First-principles data

RPBE//r2SCAN+rVV10 predicts that the removal of one surface atom as AlCl(g) on aluminum (100) surface, bare before adsorption, with 12.6 × 10¹⁴ Cl atoms/cm² adsorbed (1.27 nm² slab cell) (remark: not checked against measurements; a rebuilt layer, which a real surface needn't reach; an upper bound) has an E<sub>removal</sub> (easiest site found, any ligands from the surface) of 0.94 eV.

r2SCAN+rVV10 predicts that the removal of one surface atom as SiBr4(g) on silicon (110), monolayer hydrogen-terminated (one H per top Si atom), after 9.6 H per nm² are replaced by bromine (1.25 nm² slab cell) (remark: not checked against measurements; a rebuilt layer, which a real surface needn't reach; an upper bound) has an E<sub>removal</sub> (easiest site found, any ligands from the surface) of 4.28 eV.